Calculated properties

SrSn3Se4 in No. 221 | MS0 (remark: doubtful) | formation energy referenced to the Fm-3m phases of SnSe and SrSe: 14.00 meV atom⁻¹
Sr3SnSe4 in Pm-3m | DFT-r2SCAN (remark: doubtful: the cell and its end members may not have kept one structure) | formation energy referenced to the Fm-3m phases of SnSe and SrSe: 11.84 meV atom⁻¹
SrSnSe2 in No. 123 | DFT-HSE06 (remark: doubtful: it includes the strain energy of another functional's geometry) | formation energy referenced to the Fm-3m phases of SnSe and SrSe: 77.06 meV atom⁻¹